{"formula": "ZrTe2", "case": "two-dimensional crystal", "xc": "DFT-r2SCAN", "electronic density of states near the Fermi level (within about 0.2 eV) [states/eV per atom]": 0.171}
{"formula": "Ca2CrReO6", "sg": "Fm-3m", "case": "on the lattice of Sr2CrReO6", "xc": "DFT-PBE", "remark": "doubtful", "electronic density of states near the Fermi level (within about 0.2 eV) [states/eV per atom]": 0.245, "spin polarization near the Fermi level [%]": -99.97, "maximum local spin moment [μ_B]": 2.031}
{"formula": "ordered Sn0.5Si1.5GeC", "sg": "Pm", "case": "sheared by +1.2% between the [001] and [010] axes", "xc": "GFN1-xTB (tight binding)", "remark": "doubtful: it relaxed to a cell whose proportions differ from the given one's by over 8%", "electronic density of states near the Fermi level (within about 0.2 eV) [states/eV per atom]": 0.238, "strain energy Es [meV per atom]": 0.350, "tangential stress [GPa]": 0.582}
{"formula": "Cu2Ag5In3", "sg": "Pm", "case": "under biaxial strain of -3% in the (001) plane", "xc": "DFT-r2SCAN", "electronic density of states near the Fermi level (within about 0.2 eV) [states/eV per atom]": 0.324}
{"formula": "Ru4Co", "sg": "P-3m1", "case": "in the Ru4Ir lattice", "xc": "DFT-PBE", "electronic density of states near the Fermi level (within about 0.2 eV) [states/eV per atom]": 0.998, "spin polarization near the Fermi level [%]": -12.24, "maximum local spin moment [μ_B]": 1.657}
{"formula": "SiC", "sg": "Cm", "case": "+0.8% strain applied along the [010] axis", "xc": "DFT (LDA)", "electronic density of states near the Fermi level (within about 0.2 eV) [states/eV per atom]": 0.211}
{"formula": "Ca2TiMoO6", "sg": "P4/mmm", "xc": "DFT-PBE", "electronic density of states near the Fermi level (within about 0.2 eV) [states/eV per atom]": 0.254}
{"formula": "ordered NbW0.5Mo1.5", "sg": "Cmm2", "xc": "DFT-PBE", "electronic density of states near the Fermi level (within about 0.2 eV) [states/eV per atom]": 0.543}
{"formula": "NbNiSi", "sg": "F-43m", "case": "at 1.5 GPa", "xc": "revTPSS", "electronic density of states near the Fermi level (within about 0.2 eV) [states/eV per atom]": 0.864, "average electron speed at the Fermi level [10⁵ m/s]": 3.306}
{"formula": "TiMoN2", "sg": "P6_3/mmc", "case": "under biaxial strain of +1% in the (0001) plane", "xc": "DFT-PBE", "electronic density of states near the Fermi level (within about 0.2 eV) [states/eV per atom]": 0.612}
{"formula": "Ba2IrO4", "sg": "I4/mmm", "xc": "WC", "electronic density of states near the Fermi level (within about 0.2 eV) [states/eV per atom]": 0.475}
{"formula": "Cs3Bi2", "sg": "C2/c", "xc": "revPBE", "electronic density of states near the Fermi level (within about 0.2 eV) [states/eV per atom]": 1.178}
{"formula": "ordered Nb0.5Ta0.5C", "sg": "P4/mmm", "xc": "SCAN", "electronic density of states near the Fermi level (within about 0.2 eV) [states/eV per atom]": 0.327, "average electron speed at the Fermi level [10⁵ m/s]": 8.972}
{"formula": "Hf4ZrCN4", "sg": "R3m", "case": "under biaxial strain of -1% in the (0001) plane", "xc": "DFT-PBE", "electronic density of states near the Fermi level (within about 0.2 eV) [states/eV per atom]": 0.306, "strain energy Es [meV per atom]": 3.628, "average in-plane normal stress (+ tensile, − compressive) [GPa]": -4.790}
{"formula": "LiAg2", "sg": "P-62m", "xc": "RPBE", "remark": "doubtful: the k-mesh, or the interpolation on it, may be too coarse", "electronic density of states near the Fermi level (within about 0.2 eV) [states/eV per atom]": 0.252}
{"formula": "Ti4NbN5", "sg": "C2/m", "case": "under biaxial strain of +1.5% in the (100) plane", "xc": "DFT-PBE", "electronic density of states near the Fermi level (within about 0.2 eV) [states/eV per atom]": 0.448, "strain energy Es [meV per atom]": 6.705, "average in-plane normal stress (+ tensile, − compressive) [GPa]": 7.806}
{"formula": "NbSe2", "case": "two-dimensional crystal", "xc": "PBE+rVV10L", "electronic density of states near the Fermi level (within about 0.2 eV) [states/eV per atom]": 0.699}
{"formula": "HgZnBiBr", "sg": "P3m1", "case": "in the HgZnBiI lattice", "xc": "LAK", "electronic density of states near the Fermi level (within about 0.2 eV) [states/eV per atom]": 0.194, "average electron speed at the Fermi level [10⁵ m/s]": 3.169}
{"formula": "B31 NiSi", "case": "under biaxial strain of +2.4% in the (001) plane", "xc": "DFT (LDA)", "electronic density of states near the Fermi level (within about 0.2 eV) [states/eV per atom]": 0.237, "strain energy Es [meV per atom]": 12.32, "average in-plane normal stress (+ tensile, − compressive) [GPa]": 6.833}
{"formula": "GaInSb2", "sg": "P3m1", "xc": "DFT-PBE", "remark": "doubtful", "electronic density of states near the Fermi level (within about 0.2 eV) [states/eV per atom]": 0.022}
{"formula": "HfNb", "sg": "Cmmm", "xc": "PW91", "electronic density of states near the Fermi level (within about 0.2 eV) [states/eV per atom]": 1.657, "average electron speed at the Fermi level [10⁵ m/s]": 4.107}
{"formula": "simple cubic Ge", "sg": "Pm-3m", "xc": "DFT-PBE", "electronic density of states near the Fermi level (within about 0.2 eV) [states/eV per atom]": 0.483, "average electron speed at the Fermi level [10⁵ m/s]": 14.10, "VRH shear modulus G [GPa]": 23.70, "Young's modulus (Voigt–Reuss–Hill average) [GPa]": 63.74, "stiffness matrix element C11 [GPa]": 145.6, "stiffness matrix element C12 [GPa]": 29.80, "observed": "Ge (Fd-3m): shear modulus = 54.6 GPa, Young's modulus = 131.6 GPa (isotropic aggregate from single-crystal elastic data)"}
{"formula": "B2 MgAg", "sg": "Pm-3m", "xc": "DFT-r2SCAN", "electronic density of states near the Fermi level (within about 0.2 eV) [states/eV per atom]": 0.268, "Drude plasma energy ħω_p averaged over directions [eV]": 8.640, "ρ × λ (directional average) [10⁻¹⁶ Ω m²]": 9.230}
{"formula": "TiGaO3", "sg": "R3c", "xc": "DFT-PBE", "electronic density of states near the Fermi level (within about 0.2 eV) [states/eV per atom]": 0.543, "spin polarization near the Fermi level [%]": 98.79, "maximum local spin moment [μ_B]": 0.870}
{"formula": "MgAg2Al", "sg": "Fm-3m", "case": "in the MgAg2Cd lattice", "xc": "DFT-PBE", "electronic density of states near the Fermi level (within about 0.2 eV) [states/eV per atom]": 0.234, "average electron speed at the Fermi level [10⁵ m/s]": 12.70, "Drude plasma energy ħω_p averaged over directions [eV]": 7.254, "ρ × λ (directional average) [10⁻¹⁶ Ω m²]": 12.17}
{"formula": "Pd2CoNiO4", "sg": "P2/m", "case": "ε = -4.5% along [001], all other strain components zero", "xc": "DFT (LDA)", "electronic density of states near the Fermi level (within about 0.2 eV) [states/eV per atom]": 0.568, "spin polarization near the Fermi level [%]": 35.71, "maximum local spin moment [μ_B]": 0.426}
{"formula": "Na2ScBiSb", "sg": "P4/nmm", "xc": "DFT-PBE", "electronic density of states near the Fermi level (within about 0.2 eV) [states/eV per atom]": 0.890}
{"formula": "ordered Ta0.75Nb0.25C", "sg": "I4/mmm", "case": "-1.5% strain applied along the [100] axis", "xc": "DFT-PBEsol", "electronic density of states near the Fermi level (within about 0.2 eV) [states/eV per atom]": 0.312, "strain energy Es [meV per atom]": 6.699, "uniaxial stress (tension positive) [GPa]": -12.60}
{"formula": "ordered TiW0.5Mo0.5Si2", "sg": "Pmm2", "xc": "DFT-r2SCAN", "electronic density of states near the Fermi level (within about 0.2 eV) [states/eV per atom]": 0.384}
{"formula": "NbSiC2", "sg": "P3m1", "case": "under biaxial strain of -1.6% in the (0001) plane", "xc": "DFT-PBEsol", "electronic density of states near the Fermi level (within about 0.2 eV) [states/eV per atom]": 0.280}
{"formula": "HfAlC2", "sg": "R-3m", "case": "under biaxial strain of +1% in the (0001) plane", "xc": "optB88-vdW", "electronic density of states near the Fermi level (within about 0.2 eV) [states/eV per atom]": 0.535, "average electron speed at the Fermi level [10⁵ m/s]": 4.509}
{"formula": "LiGaSe2", "sg": "P-6m2", "xc": "PBE+D3(BJ)", "electronic density of states near the Fermi level (within about 0.2 eV) [states/eV per atom]": 0.479}